DFT results

HfGe$_{2}$O$_{6}$ (space group P$\bar{3}$1m, #162) / r2SCAN+rVV10 / D$_{calc}$ 7.55 g/cc / E$_{compound}$ − E$_{competing}$ phases 34 meV per atom / E$_{coh}$ 6.08 eV/atom
Pt$_{3}$SnP (space group P4mm, #99) / PBEsol / V/N 17.8 Å3/atom
CaZnSb$_{2}$ (space group P4/nmm, #129) / r2SCAN+rVV10 / E$_{compound}$ − E$_{competing}$ phases 15 meV per atom / density of states at the Fermi energy 0.13 per eV per atom
SrLaCdH (space group P4/nmm, #129), wavelength: 633, thickness: 10 / r2SCAN / lowest principal plasma energy 3.42 eV / reflectance (633 nm) 61 % / −Re(ε)/Im(ε) at a wavelength of 633 nm 0.73 / L* colour parameter 80 / red–green coordinate a* -3 / CIELAB b* 14